DFT results

- Cr2Hf2N5Nb [R3m, rhombohedral]: MACE-MPA-0 (machine-learned potential) (remark: without LO-TO splitting) ω_max(Γ) 480 cm-1
- BiNO2Sr [I4/mcm, tetragonal], at a pressure of 7.5 GPa: PBE (remark: doubtful) N(E) within ~0.2 eV of EF 0.305 states/eV per atom
- O6Si2Ti [C2, monoclinic]: PET-MAD-S 1.6 (machine-learned potential) minimum optical phonon frequency ω_min at the Γ point (imaginary modes negative) 81.91 cm-1
- Co4GaGe3 [Pmc21, orthorhombic]: PET-OMat-S (machine-learned potential) ΔHf -0.21 eV atom⁻¹
- Cs2I6PbSn [P4/mmm, tetragonal]: PBE minimum optical phonon frequency ω_min at the Γ point (imaginary modes negative) -41.86 cm-1
- AlGeInLa2Si [Imm2, orthorhombic], -0.75% axial strain in the [100] direction: LDA N(E) within ~0.2 eV of EF 0.249 states/eV per atom
- NiPd [R-3m, rhombohedral], at a pressure of 3 GPa: AM05 net spin moment 0.53 μB per atom
- Pb2SSe [P4/mmm], -2% uniaxial strain along [001]: PBEsol (remark: without LO-TO splitting) ω_max(Γ) 124 cm-1